DFT results

scheelite-type caesium pertechnetate in #88
functional: DFT-LDA
computed direct band gap: 3.732 eV

Cd5ZnTe6 in R3, Sb substituting for Te (site 3 of 4), 1 in 12
functional: r²SCAN
substitutional energy: 1.78 eV

cubic Ti2MoCo in #225
functional: HSE
density of states within about 0.4 eV of the Fermi energy: 0.504 states/eV per atom

vacancy-ordered double perovskite cesium hexabromohafnate in #225, (111) slab, 12.4 Å thick film
functional: r2SCAN+rVV10+SOC
CBM depth below vacuum: 2.84 eV

hexagonal Li2IrSi3 in #194, (10-10) slab, 12.9 Å thick film
functional: GGA-PBEsol
density of states within about 0.2 eV of the Fermi energy: 0.267 states/eV per atom

tetragonal YZr4N4 in #87, O_{N}, 1 in every 16 substituted
functional: GGA-PBEsol
density of states within about 0.4 eV of the Fermi energy: 0.349 states/eV per atom

tetragonal Hf2Sb in #139, (001) slab, 18.9 Å thick film
functional: HSEsol
density of states within about 0.2 eV of the Fermi energy: 0.895 states/eV per atom

BaSrBiSbO6 in R3, Ge substituting for Bi, 1 in 4
functional: GGA-PBEsol
remark: doubtful
net spin magnetisation per cell: 0.481 μ_B
maximum spin magnetic moment on a single atom: 0.091 μ_B

Ca2MgO3 in P-3m1, (11-20) surface, 9.7 Å film
functional: r2SCAN+D3(BJ)
VBM depth below vacuum: 4.00 eV

inverse trirutile Cr2TeO6, (001) slab, 18.3 Å thick film
functional: SevenNet-l3i5 (machine-learned potential)
surface energy σ: 1.92 J/m2

tetragonal In4SnTe5 in #139, (110) slab, 12.4 Å thick film
functional: HSE
remark: doubtful: it includes the strain energy of another functional's geometry
surface energy σ: 0.16 J/m2

cubic Cu3AsS4 in #215, O_{S}, 1 in every 16 substituted
functional: r²SCAN
density of states within about 0.4 eV of the Fermi energy: 0.337 states/eV per atom